[PBEsol] a-SiO2 terminated by OH at an areal density of 4.1 nm⁻², band of the O-C stretch of CH3 bonded to O (one mode per cell) at the reacting site after the step O-H* + SiMe3(OMe) → O-SiMe2(OMe)* + CH4, supercell cross-section 1.5 nm² (remark: not checked against measurements; one small patch, and a learned potential made the glass; the product may have lower forms; rough, from few k-points): infrared intensity (per cell, summed over both in-plane directions) = 300 km/mol